DFT results

| Crystal | Symmetry | System | Method | Result |
|---|---|---|---|---|
| bixbyite In2O3 | Ia-3 | Sn on In's site next to W on In's site | HSE06 | net spin moment (charge +4) 0 μB; net spin moment (charge +3) 1 μB |
| monoclinic BaY4Si5O17 | P21/m, no. 11 | barium vacancy defect (Vac_Ba) | r2SCAN with HSE06 band edges | transition level above valence band (-1/-2) 2.05 eV; transition level below conduction band (-1/-2) 4.59 eV |
| rhombohedral Sb2Te2S | R-3m, no. 166 | - | r2SCAN+rVV10 | nearest neighbours (Sb–S) 2.92 Å; nearest neighbours (Sb–Te) 2.97 Å |
| trigonal RbMgAsI6 | P312, no. 149 | self-trapped hole (STH) | r2SCAN+rVV10 | trapping energy 0.43 eV; level above valence band 1.73 eV; distortion energy 1.30 eV |